[r2SCAN+U] Ti2O3F (Pnnm): Ti–O nearest-neighbor distance = 1.88 angstrom, Ti–F nearest-neighbor distance = 1.99 angstrom
[DFT-r2SCAN] AgAu5Zn3 (P63/mcm): Au–Zn nearest-neighbor distance = 2.59 angstrom, nearest-neighbour spacing d(Ag–Ag) = 2.81 angstrom, nearest-neighbour spacing d(Au–Au) = 2.81 angstrom
[r2SCAN+rVV10] C₈H₁₆CuN₄O₂ (P1̄, No. 2): H–C nearest-neighbor distance = 1.09 angstrom, N–C nearest-neighbor distance = 1.19 angstrom, C–O nearest-neighbor distance = 1.20 angstrom, N–Cu nearest-neighbor distance = 1.93 angstrom
[DFT-r2SCAN] Y₃Mg₃Pt₂Ag (P6̄2m, No. 189): Mg–Ag nearest-neighbor distance = 2.76 angstrom, Mg–Pt nearest-neighbor distance = 2.86 angstrom, Y–Pt nearest-neighbor distance = 3.02 angstrom
[DFT-r2SCAN] Hf₂Ti₄Ge₃C₃ (C2/c, No. 15): Ti–C nearest-neighbor distance = 2.13 angstrom, Hf–C nearest-neighbor distance = 2.24 angstrom, Ti–Ge nearest-neighbor distance = 2.73 angstrom
[DFT-r2SCAN] B2 TiCo (Pm3̄m, No. 221): Ti–Co nearest-neighbor distance = 2.59 angstrom
[r2SCAN+rVV10] K₄H₃Br (P3̄m1, No. 164): K–H nearest-neighbor distance = 2.87 angstrom, K–Br nearest-neighbor distance = 3.19 angstrom
[r2SCAN+rVV10] Sr₂CaSnTe₄ (P2/m, No. 10): Ca–Te nearest-neighbor distance = 3.20 angstrom, Sn–Te nearest-neighbor distance = 3.21 angstrom, Sr–Te nearest-neighbor distance = 3.31 angstrom
[r2SCAN+rVV10] NaTl₂PSe₄ (I4̄2m, No. 121): P–Se nearest-neighbor distance = 2.23 angstrom, Na–Se nearest-neighbor distance = 2.86 angstrom, Tl–Se nearest-neighbor distance = 3.23 angstrom
[DFT-r2SCAN] PaIrAl (P6̄2m, No. 189): Ir–Al nearest-neighbor distance = 2.61 angstrom, Pa–Ir nearest-neighbor distance = 2.92 angstrom
[r2SCAN+rVV10] Tl₂BiInCl₆ (R3, No. 146): Bi–Cl nearest-neighbor distance = 2.65 angstrom, In–Cl nearest-neighbor distance = 3.02 angstrom, Tl–Cl nearest-neighbor distance = 3.18 angstrom
[r2SCAN+rVV10] MgCd₅P₂Cl₆ (P3̄m1, No. 164): Cd–P nearest-neighbor distance = 2.43 angstrom, Mg–Cl nearest-neighbor distance = 2.54 angstrom
[r2SCAN+rVV10] Ga₂S₃ (Cm, No. 8): Ga–S nearest-neighbor distance = 2.18 angstrom
[r2SCAN+U] KTlCu₂F₆ (I422, No. 97): Cu–F nearest-neighbor distance = 1.89 angstrom, K–F nearest-neighbor distance = 2.88 angstrom, Tl–F nearest-neighbor distance = 2.88 angstrom
[DFT-r2SCAN] ScHfP₂ (R3̄m, No. 166): Hf–P nearest-neighbor distance = 2.62 angstrom, Sc–P nearest-neighbor distance = 2.64 angstrom
[r2SCAN+U] Cs₄Rb₂ZnFeO₅ (Cm, No. 8): Fe–O nearest-neighbor distance = 1.87 angstrom, Zn–O nearest-neighbor distance = 1.88 angstrom, Rb–O nearest-neighbor distance = 2.75 angstrom, Cs–O nearest-neighbor distance = 2.95 angstrom